Calculated properties

HSE run on O_i near the SiO2/Si0.75Ge0.25(110) interface, Si0.75Ge0.25 strained to Si, 9.2 Å into the Si0.75Ge0.25 from interface 2, bonded to 2 Si at charge 0 (remark: one site in one model; shallow levels aren't counted) finished: stable charge across the gap of Si0.75Ge0.25 = 0.00 e